formula, symmetry, method, result
KCrW₂O₈, P3̄m1, r2SCAN+U, dNN(W–O) 1.74 Å; dNN(Cr–O) 1.96 Å; dNN(K–O) 2.82 Å
Rb₂Au₂Sn, C2/c, r2SCAN, dNN(Au–Sn) 2.81 Å; dNN(Rb–Au) 3.40 Å
ScZrFeSi₂, C2/m, r2SCAN, dNN(Fe–Si) 2.29 Å; dNN(Zr–Si) 2.73 Å; dNN(Sc–Si) 2.76 Å
Pd2Cu5Al, Pbam, r2SCAN, dNN(Pd–Al) 2.52 Å; nearest-neighbour Cu–Cu distance 2.57 Å
CsGa₂PaBr₈, P1̄, r2SCAN+rVV10, dNN(Ga–Br) 2.68 Å; dNN(Pa–Br) 2.68 Å; dNN(Cs–Br) 3.68 Å
YPt₂In₃, P6/mmm, r2SCAN, dNN(Pt–In) 2.77 Å; dNN(Y–Pt) 3.32 Å
Ti₃PtN, Pm3̄m, r2SCAN, dNN(Ti–N) 2.04 Å; dNN(Ti–Pt) 2.88 Å
TiPdZn, P6̄2m, r2SCAN, dNN(Pd–Zn) 2.62 Å; dNN(Ti–Pd) 2.73 Å
C13H21BrMgO, P-1, r2SCAN+rVV10, dNN(H–C) 1.09 Å; nearest-neighbour C–C distance 1.39 Å; dNN(C–O) 1.45 Å; dNN(Mg–O) 2.03 Å; dNN(Mg–Br) 2.55 Å
Li2SeCl6, R-3, r2SCAN+rVV10, dNN(Se–Cl) 2.42 Å; dNN(Li–Cl) 2.53 Å
Rb₂SrGeCl₆, P2₁/c, r2SCAN+rVV10, dNN(Ge–Cl) 2.65 Å; dNN(Sr–Cl) 2.84 Å; dNN(Rb–Cl) 3.26 Å
FePd₅, R32, r2SCAN, nearest-neighbour Pd–Pd distance 2.73 Å; dNN(Fe–Pd) 2.74 Å
Cu2Co3O8, P-1, r2SCAN+U, dNN(Co–O) 1.82 Å; dNN(Cu–O) 1.90 Å
K₂Np₂O₇, Imma, r2SCAN+U, dNN(Np–O) 1.84 Å; dNN(K–O) 2.62 Å
Fe3NiSi, P213, r2SCAN, dNN(Ni–Si) 2.29 Å; dNN(Fe–Si) 2.49 Å
Sr3Ca2Ir, C2/c, r2SCAN+rVV10, dNN(Ca–Ir) 2.74 Å; dNN(Sr–Ir) 2.95 Å
NbIrCuGa, F4̄3m, r2SCAN, dNN(Ir–Ga) 2.67 Å; dNN(Nb–Cu) 2.67 Å; dNN(Nb–Ir) 2.67 Å
GdO(OH), P2₁/m, r2SCAN, dNN(O–H) 0.96 Å; dNN(Gd–O) 2.30 Å
C3H8ON2, P21212, r2SCAN+rVV10, dNN(H–N) 1.02 Å; dNN(C–H) 1.09 Å; dNN(C–O) 1.25 Å
BaCdOSe, P6₃mc, r2SCAN+rVV10, dNN(Cd–O) 2.12 Å; dNN(Ba–O) 2.57 Å; dNN(Cd–Se) 2.67 Å
Fr₂PaBr₆, Fm3̄m, r2SCAN+rVV10, dNN(Pa–Br) 2.80 Å; dNN(Fr–Br) 3.94 Å
AuTcBr₆, C2/m, r2SCAN+rVV10, dNN(Tc–Br) 2.47 Å; dNN(Au–Br) 2.59 Å
Mg₃In, Pmmm, r2SCAN, dNN(Mg–In) 3.13 Å; nearest-neighbour Mg–Mg distance 3.13 Å
Ba4N2IBr, R-3m, r2SCAN+rVV10, dNN(Ba–N) 2.80 Å; dNN(Ba–Br) 3.43 Å; dNN(Ba–I) 3.62 Å
Ra₃HgTa₂O₉, P3̄m1, r2SCAN, dNN(Ta–O) 1.92 Å; dNN(Hg–O) 2.34 Å; dNN(Ra–O) 2.94 Å
MnGa₂MoO₆, C2/c, r2SCAN+U, dNN(Ga–O) 1.82 Å; dNN(Mo–O) 1.97 Å; dNN(Mn–O) 2.15 Å
ZnTiF₆·6H₂O, R3̄, r2SCAN+rVV10, dNN(O–H) 0.97 Å; dNN(H–F) 1.76 Å; dNN(Ti–F) 1.87 Å; dNN(Zn–O) 2.07 Å
Ni2HfGeO6, R3, r2SCAN+U, dNN(Ge–O) 1.86 Å; dNN(Hf–O) 2.02 Å; dNN(Ni–O) 2.03 Å
ScPaS₄, C2/m, r2SCAN+rVV10, dNN(Pa–S) 2.59 Å; dNN(Sc–S) 2.59 Å
Cu2AuBr8, C2/m, r2SCAN+U+rVV10, dNN(Cu–Br) 2.32 Å; dNN(Au–Br) 2.47 Å
Ba₂GeBr₆, P2₁/c, r2SCAN+rVV10, dNN(Ge–Br) 2.77 Å; dNN(Ba–Br) 3.25 Å
Cs2PIBr6, Fm-3m, r2SCAN+rVV10, dNN(P–Br) 2.43 Å; dNN(I–Br) 3.21 Å; dNN(Cs–Br) 4.01 Å